Calculated properties

At the WC level, Ir2BiSbP2 (space group P2_1) (remark: doubtful: it includes the strain energy of another functional's geometry) shows an energy of mixing from IrSbP and IrBiP in the P21/c structure of 8.884 meV/atom.